hydroxylated monoclinic HfO2(-111) surface (2.3 terminal OH/nm², 2.3 bridging OH/nm²), surface Hf atom (bonded to 6 O, and to N of the adsorbate; 1.8 Å below the adsorbate-free surface's top heavy atom) beside the adsorbed product of the step O-H* + O-Sn(NMe2)3* → (O)2Sn(NMe2)2* + HNMe2 (earlier: Sn(NMe2)4 binds at O-H and loses NMe2 as HNMe2), surface concentration Γ = 0.76 nm⁻² by HSE06 ΔSCF on r2SCAN+rVV10 geometries (remark: its lab check passed, but had no case like this; its calibration, in a metal, may not carry over; the product may have lower forms; less sure for a transition metal in a compound) → E_B(Hf 4f7/2) (adsorbate-free surface E_vac = 0, calibrated to one experimental line) 21.40 eV